According to ωB97X-D3(BJ), gaseous OsMe4⁺ (doublet, cation of: tetramethylosmium) has a centre-to-ligand Os–C distance of 1.991 Å, a smallest carbon–osmium–carbon angle of 108 ° and a widest C–Os–C angle of 110 °.

According to ωB97X-D3(BJ), gaseous OsCp2 (name: bis(cyclopentadienyl)osmium) has a centre-to-ligand Os–C distance of 2.184 Å and a Cp(centroid)–Os–Cp(centroid) angle of 180 °.